First-principles data

## α-NaFeO2-type BiKS$_2$, neutral Ar in an interstitial position ($\mathrm{Ar_{i}}$), pure-element reservoirs, 28-atom supercell
AM05 results
remark: doubtful: it includes the strain energy of another functional's geometry
ΔE$_f$: 2.27 eV

## cubic WSBr in F$\bar{4}$3m, Nb dopant on a W site ($\mathrm{Nb_{W}}$), 1-in-8 replacement
PBE results
unit-cell parameter a: 10.10 Å
average distance from the impurity site to the 3 nearest atoms: 2.403 Å
per-atom volume change ΔV/V$_0$: 1.189 %

## rhombohedral Sc$_2$CSe in R3m, neutral Sc vacancy ($\mathrm{V_{Sc}}$) (3-fold site), calculated in a cell of 28 atoms
PBE results
remark: doubtful: the moment doesn't fit the electron count, so bands are partly filled on this k-mesh
total spin magnetic moment of the cell: 0.735 μ_B
maximum local spin moment: 0.061 μ_B

## monoclinic Ba$_2$OTe in C2/m, neutral Te vacancy ($\mathrm{V_{Te}}$), (11$\bar{2}$0) biaxial strain ε = +0.75% (indexed on the ordered crystal's axes), 36 atoms per cell
PBE results
remark: doubtful: the moment doesn't fit the electron count, so bands are partly filled on this k-mesh
total spin magnetic moment of the cell: 1.017 μ_B
maximum local spin moment: 0.016 μ_B

## (11$\bar{2}$0)-oriented hexagonal Ti$_2$PBr surface in P$\bar{6}$m2, 8.4 Å thick layer
PBE results
mean nearest-neighbour (NN) spacing: 2.479 Å
geometric slab thickness excluding atomic radii: 7.592 Å
minimum atomic pair distance r$_{min}$: 2.385 Å

## monoclinic titanium tin selenide TiSnSe$_4$ in P2/m, isolated sheet, 1 layer thick
optB88-vdW results
remark: doubtful: it includes the strain energy of another functional's geometry
formation enthalpy: -0.61 eV atom⁻¹

## Mg3Zn2O5 in C2/m, (100) surface, 4.3 Å film
LDA results
conduction band minimum below the vacuum level: 4.35 eV

## trigonal gallium aluminum arsenide Ga$_2$AlAs$_3$ in P3m1, Si dopant on a Ga site ($\mathrm{Si_{Ga}}$) (site 1 of 2), 1-in-8 replacement
PBE results
remark: doubtful
total spin magnetic moment of the cell: 0.279 μ_B
maximum local spin moment: 0.026 μ_B